Q: What does r2SCAN give for Sr2Cu3O4Br2 (I4/mmm) (-1% uniaxial strain along [001])?
A: The magnetic moment is 0.09 μ_B/atom.

Q: What does PBE give for Na2Sb2O3Se (Imm2)?
A: The E_form is -1.08 eV atom⁻¹.

Task: estimate the PBE result for ReMoSSe3 (P3m1) (remark: doubtful: it includes the strain energy of another functional's geometry).
Answer: E_form -0.41 eV atom⁻¹

Task: estimate the GW (G0W0 from PBE) result for GaBP2 (P3m1).
Answer: theoretical energy gap 1.04 eV

Q: What does rev-vdW-DF2 give for Ge2BiSb3Te8 (Cm)?
A: The V/N is 31.5 Å³ per atom.

Task: estimate the PET-MAD-S 1.6 (machine-learned potential) result for BaZrSe3 (barium zirconium selenide) (P63/mmc).
Answer: E_form -1.90 eV atom⁻¹

Q: What does r2SCAN give for Pd2Ni6Ge7Si (Pm) (+0.5% (001) biaxial strain)?
A: The density of states within about 0.4 eV of the Fermi energy is 0.291 states/eV per atom, the elastic strain energy is 0.385 meV atom⁻¹ and the direction-averaged in-plane stress σip (positive for tension) is 1.147 GPa.

Q: What does PBE+D3 give for AlPS2Te2 (C2) (+3% biaxial strain in the (001) plane)?
A: The elastic strain energy is 1.494 meV atom⁻¹ and the direction-averaged in-plane stress σip (positive for tension) is 0.278 GPa.